Computed values

formula	space group	system	experimental value	method	remark	result
SnSi4C5	P3m1, trigonal	-	-	PBEsol	-	volume 11.4 Å³/atom
MgZnSn4O10	Amm2, orthorhombic	-1% biaxial strain in the (001) plane	-	PBEsol	-	volume 13.0 Å³/atom
Pb2OF2	C2/m, monoclinic	-	-	rev-vdW-DF2	doubtful	hole mass (harmonic mean over directions) 1.337 m_e
Sn3Ge4Si3	Cm, monoclinic	-	-	MACE-MPA-0 (machine-learned potential)	-	energy of formation 0.08 eV/atom
MgCo2Sn2S2	C2/m, monoclinic	-4.5% biaxial strain in the (001) plane	-	PBE	-	density of states within about 0.2 eV of the Fermi level 0.466 states/eV per atom; largest spin moment on one atom 0.000 μB; energy relative to the unstrained cell 27.66 meV/atom; mean in-plane stress, positive in tension -6.162 GPa
zinc-blende CdS	-	-	CdS (P63mc): hole mass 0.8 m_e (300 K)	PBE+SOC	-	hole mass (harmonic mean over directions) 0.305 m_e
CsRbTeI6	F-43m	+1.5% uniaxial strain along [001]	-	PBEsol	-	computed band gap 1.06 eV
SnIn	Imma	-	-	PBEsol	-	energy of formation 0.01 eV/atom
PtNiGe2	Pmn2_1, orthorhombic	-	-	PET-OMat-S (machine-learned potential)	-	volume 15.5 Å³/atom
W2Mo2S5Se3	P3m1	+1.2% biaxial strain in the (0001) plane	-	GFN1-xTB (tight binding)	doubtful: it relaxed to a cell whose proportions differ from the given one's by over 8%	volume 18.4 Å³/atom
Li2CrO3	C2/m, monoclinic	-	-	LDA	not the ground state	volume 7.8 Å³/atom
Cd4MgSe5	I-4m2, tetragonal	-	-	r2SCAN	-	hole mass (harmonic mean over directions) 0.324 m_e
TiSi2C3	I-4m2, tetragonal	+1% biaxial strain in the (001) plane	-	PBE	-	volume 11.5 Å³/atom
PbZrO3	P4mm	+3.6% biaxial strain in the (100) plane, other dimensions held	-	rVV10	doubtful	hole mass (harmonic mean over directions) 0.667 m_e
InGaPI	P4mm, tetragonal	-	-	LDA	-	energy of formation -0.05 eV/atom
Ti2CoAl	P4/mmm	-	-	PW91	-	density of states within about 0.2 eV of the Fermi level 1.221 states/eV per atom; mean Fermi velocity 2.536 10⁵ m/s